First-principles data

Crystal	Space group	lab value	Theory	Result
TiP2	Pnma	TiP2 (phase not stated): density 4.272 g/cm³ (X-ray)	r2SCAN	density 4.28 g/cm³; cohesive energy Ec 4.70 eV per atom; D(EF) 0.20 per eV per atom
layered perovskite NaLaTiO4	-	-	r2SCAN	density 4.92 g/cm³; energy above the convex hull of competing phases 4 meV/atom; cohesive energy Ec 6.24 eV per atom
Pd3Zn10	I-42m	-	r2SCAN	density 8.74 g/cm³; energy above the convex hull of competing phases 27 meV/atom; cohesive energy Ec 2.41 eV per atom; D(EF) 0.25 per eV per atom
RuMo8S15	Cm	-	r²SCAN+rVV10	density 5.30 g/cm³; energy above the convex hull of competing phases 126 meV/atom; cohesive energy Ec 5.01 eV per atom